First-principles data

compound & symmetry & system & theory & remark & result \\
\hline
bixbyite In2O3 & Ia-3 & O(i) defect, charge -1, spin 1/2, about C1 symmetry, nucleus: In with 7 O at 2.15 to 2.33 Å, 2.15 Å from the atom with the most spin & HSE06 & this charge is never the stable one & CQ(¹¹⁵In) 136 MHz; EFG asymmetry parameter η 0.38; integrated spin magnetization in the atom's Voronoi volume -0.006 electrons; spin-up minus spin-down s occupation in the atom's PAW sphere -0.007 electrons; local p-channel spin population (PAW-sphere projection) -0.006 electrons; d-projected spin magnetization within the atom's PAW sphere 0.001 electrons \\
InGaZnO4 & P2/m & N(i) defect, Ga and Zn ordered in rows, charge +2, spin 1/2, about Cs symmetry, nucleus: In with 6 O at 2.11 to 2.23 Å, 4.46 Å from the atom with the most spin, mean of 2 alike & r2SCAN on HSE06 geometries & the sign means little, as η is near 1 & CQ(¹¹⁵In) 173 MHz \\